r²SCAN+rVV10 run on antipolar orthorhombic (Pbca) Hf0.5Zr0.5O2 with Tm on 18.8% of the cation sites and compensating vacancies on 4.69% of the O sites, stress-free, one quasi-random Hf13Zr13Tm6O61 cell (remark: a more distorted form of the stress-free antipolar phase is lower) finished: mean atomic charge of Tm from Bader analysis = 2.21 e, mean atomic charge of Hf from Bader analysis = 2.72 e, mean atomic charge of Zr from Bader analysis = 2.68 e, mean atomic charge of O from Bader analysis = -1.37 e